r2SCAN+rVV10 run on Sr2Bi3 [Pnna, #52] finished: spectral width of the hyperbolic regime = 0.00 eV, mean interband ε″ (800–2500 nm) = 20
r2SCAN run on PdIn6Ge2 [P-62m] finished: spectral width of the hyperbolic regime = 0.00 eV, mean interband ε″ (800–2500 nm) = 85